First-principles data

HfWSi4 (Cmmm) by r²SCAN => mass density 9.004 g/cm^3, average nearest-neighbour interatomic distance 2.669 Å, cell length a 4.644 Å, b-axis lattice constant 8.158 Å, cell parameter along the c axis 4.622 Å, mean bond length between the Hf site and its 10 nearest neighbours 2.698 Å
HfSi2O6 (C222) by GGA-PBEsol => mass density 3.599 g/cm^3, average nearest-neighbour interatomic distance 1.657 Å, cell length a 5.187 Å, b-axis lattice constant 9.831 Å, cell parameter along the c axis 5.984 Å, mean bond length between the Hf site and its 4 nearest neighbours 1.928 Å
Mn3IrAl3Sn (P-6m2) by MACE-MPA-0 (machine-learned potential) => lowest zone-center optical phonon frequency (negative if imaginary) 21.72 cm^-1
TiWNi2 (P4/mmm) by GGA-PBEsol (remark: doubtful) => maximum spin magnetic moment on a single atom 0.147 μB
YBi2O4Cl (P4/mmm), +0.75% biaxial strain in the (110) plane by GGA-PBEsol (remark: without LO-TO splitting) => highest-frequency Γ mode without LO–TO splitting 529 cm^-1
ordered Cd0.5Mg0.5Te (P3m1) by optB88-vdW => me* 0.09 mₑ
w-BN (P63mc), +1.5% uniaxial strain along [0001], other dimensions held by GW (G0W0 from PBE) => computed band gap 6.68 eV [expt.: unstrained BN (h-BN, P63/mmc): band gap = 5.97 eV (approximate)]
PdNi3Sn4 (Pm) by GGA-PBEsol => mass density 9.242 g/cm^3, average nearest-neighbour interatomic distance 2.551 Å, cell length a 5.864 Å, b-axis lattice constant 3.840 Å, cell parameter along the c axis 6.044 Å, lattice parameter β (conventional cell) 90.00 °
zirconium silicate (P2/c) by GGA-PBE (remark: doubtful) => harmonic average of the effective mass of holes over crystal directions 2.035 mₑ
CuSn3O4 (P4mm), +1% biaxial strain in the (001) plane by vdW-DF-cx => density of states within about 0.2 eV of the Fermi energy 0.234 states/eV per atom, E_strained − E_unstrained 1.957 meV per atom, mean biaxial stress (tension positive) 1.841 GPa
LaCu2 (P6/mmm), at 1 GPa by r²SCAN => computed band gap 0.00 eV
Ga3B5N6P2 (P3m1) by r2SCAN+rVV10 => mean atomic volume 13.4 Å^3/atom
Co7Rh (Amm2) by GGA-PBEsol => mass density 9.879 g/cm^3, average nearest-neighbour interatomic distance 2.426 Å, cell length a 2.511 Å, b-axis lattice constant 8.026 Å, cell parameter along the c axis 8.598 Å, mean bond length between the Co site and its 12 nearest neighbours 2.479 Å
ordered Sn0.5Ge0.5O (P4/nmm), +1.6% biaxial strain in the (001) plane, other dimensions held by DFT-LDA => me* 0.25 mₑ
Pt3PdGeSi3 (Pm), -1% uniaxial strain along [100] by SevenNet-l3i5 (machine-learned potential) => mean atomic volume 15.7 Å^3/atom
IrCu2 (P-3m1) by GGA-PBE => mean atomic volume 13.1 Å^3/atom
ordered CdS0.5Se0.5 (P3m1), P3m1 order with 38% unlike pairs by vdW-DF-C09 => computed band gap 0.80 eV
Cs2AgYBr6 (P4/mmm), P4/mmm order with 33% unlike pairs by vdW-DF (remark: doubtful: it includes the strain energy of another functional's geometry) => energy difference ΔE with respect to the Fm-3m ordered configuration 47.89 meV per atom
Mg2Zn2S3Se (P1), P1 order with 50% unlike pairs by GGA-PBEsol => E_form -1.06 eV per atom
KTO (Pm-3m), -2.4% biaxial strain in the (001) plane by GW (G0W0 from LDA) => computed band gap 3.68 eV [expt.: unstrained KTaO3 (perovskite, Pm-3m): band gap = 3.5 eV]
Cd2MnS3 (Imm2), +2.25% uniaxial strain along [010] by GGA-PBEsol => maximum spin magnetic moment on a single atom 4.116 μB, E_strained − E_unstrained 1.707 meV per atom, σ (uniaxial, tension positive) 1.096 GPa
Nb2TiVS8 (Cm), +1% biaxial strain in the (001) plane by GGA-PBEsol => cell length a 14.44 Å, b-axis lattice constant 4.847 Å, cell parameter along the c axis 7.594 Å, mass density 3.571 g/cm^3, average nearest-neighbour interatomic distance 2.316 Å, minimum distance from Ti to its nearest neighbors 2.252 Å
TiVP2S6, sheet, -0.8% biaxial strain in its plane by GGA-PBE (remark: doubtful) => magnetization M 0.10 Bohr magnetons per atom
RbCl (Fm-3m), on the lattice of CsCl by r²SCAN => average nearest-neighbour interatomic distance 3.501 Å, mean bond length between the Rb site and its 6 nearest neighbours 3.501 Å
Li2TaNbO6 (R3), +2% biaxial strain in the (0001) plane, other dimensions held by GGA-PBEsol => average nearest-neighbour interatomic distance 1.951 Å, minimum distance from Li to its nearest neighbors 2.113 Å, longest Li bond length in the first coordination shell 2.303 Å
VReS4 (P-3m1), +1.5% biaxial strain in the (0001) plane by PBE+D3(BJ) => mean atomic volume 16.8 Å^3/atom
KAlMo2O8 (P-3m1), +2.4% biaxial strain in the (0001) plane by GGA-PBE => computed direct band gap 3.849 eV
TaMo4 (R-3m) by DFT-LDA => density of states within about 0.2 eV of the Fermi energy 0.832 states/eV per atom
In7P4As2Sb (Cm) by GGA-PBEsol => mean bond length between the In site and its 4 nearest neighbours 2.613 Å
Mo2S3Se (P-6m2), P-6m2 order with 20% unlike pairs by PET-MAD-S 1.6+D3(BJ) (machine-learned potential) => mean atomic volume 18.5 Å^3/atom
ZrSi3C2Ge2 (P3m1), at 15 GPa by PET-OMat-S (machine-learned potential) => mean atomic volume 13.6 Å^3/atom
vanadium dioxide (I41/amd) by RPBE => density of states within about 0.2 eV of the Fermi energy 0.660 states/eV per atom, degree of spin polarisation around EF 99.91 %, maximum spin magnetic moment on a single atom 1.083 μB